Computed values

## SiP<sub>2</sub>N<sub>4</sub>S (P2<sub>1</sub>, No. 4)
DFT-r2SCAN results
volumetric mass density: 2.82 g/cm3
energy above the lowest-energy combination of other phases: 51 meV per atom
cohesive energy (E<sub>coh</sub>): 4.78 eV/atom

## Cu<sub>2</sub>RuTe<sub>3</sub> (Pca2<sub>1</sub>, No. 29)
r2SCAN+rVV10 results
volumetric mass density: 8.51 g/cm3
energy above the lowest-energy combination of other phases: 110 meV per atom
cohesive energy (E<sub>coh</sub>): 3.87 eV/atom
total density of states (TDOS) at E<sub>F</sub>: 0.07 per eV per atom

## Sn<sub>5</sub>C (Pmma, No. 51)
DFT-r2SCAN results
volumetric mass density: 5.42 g/cm3
energy above the lowest-energy combination of other phases: 84 meV per atom
cohesive energy (E<sub>coh</sub>): 3.90 eV/atom
total density of states (TDOS) at E<sub>F</sub>: 0.15 per eV per atom

## La2PdSiO6 (Pnma)
r2SCAN+rVV10 results
volumetric mass density: 6.22 g/cm3
energy above the lowest-energy combination of other phases: 84 meV per atom
cohesive energy (E<sub>coh</sub>): 6.45 eV/atom

## VO<sub>2</sub>(M1), no spin
DFT-r2SCAN results
volumetric mass density: 4.74 g/cm3
cohesive energy (E<sub>coh</sub>): 6.02 eV/atom
measured: VO2 (P21/c): density 4.654 g/cm³, cohesive energy 5.96 eV per atom (heats of formation)

## AlHf<sub>2</sub>O<sub>3</sub> (Pmmn, No. 59)
DFT-r2SCAN results
volumetric mass density: 8.92 g/cm3
energy above the lowest-energy combination of other phases: 224 meV per atom
cohesive energy (E<sub>coh</sub>): 6.90 eV/atom
total density of states (TDOS) at E<sub>F</sub>: 0.16 per eV per atom

## Cr<sub>6</sub>B (Cmcm, No. 63)
DFT-r2SCAN results
volumetric mass density: 6.63 g/cm3
energy above the lowest-energy combination of other phases: 9 meV per atom
cohesive energy (E<sub>coh</sub>): 3.99 eV/atom
total density of states (TDOS) at E<sub>F</sub>: 0.24 per eV per atom

## Sn<sub>3</sub>MoO<sub>6</sub> (P2<sub>1</sub>/c, No. 14)
r2SCAN+rVV10 results
volumetric mass density: 6.02 g/cm3
energy above the lowest-energy combination of other phases: 34 meV per atom
cohesive energy (E<sub>coh</sub>): 5.13 eV/atom
total density of states (TDOS) at E<sub>F</sub>: 0.06 per eV per atom

## Zn<sub>2</sub>TiMoN<sub>4</sub> (Pc, No. 7)
DFT-r2SCAN results
volumetric mass density: 5.57 g/cm3
energy above the lowest-energy combination of other phases: 206 meV per atom
cohesive energy (E<sub>coh</sub>): 4.63 eV/atom

## Au<sub>2</sub>SbI (P-3m1, No. 164)
r2SCAN+rVV10 results
volumetric mass density: 8.54 g/cm3
energy above the lowest-energy combination of other phases: 365 meV per atom
cohesive energy (E<sub>coh</sub>): 2.74 eV/atom
total density of states (TDOS) at E<sub>F</sub>: 0.74 per eV per atom

## CdSn<sub>2</sub>As<sub>2</sub> (R-3m, No. 166)
r2SCAN+rVV10 results
volumetric mass density: 6.85 g/cm3
cohesive energy (E<sub>coh</sub>): 2.98 eV/atom
total density of states (TDOS) at E<sub>F</sub>: 0.26 per eV per atom

## CoScVO4 (Imma)
r2SCAN+U results
volumetric mass density: 4.60 g/cm3
energy above the lowest-energy combination of other phases: 24 meV per atom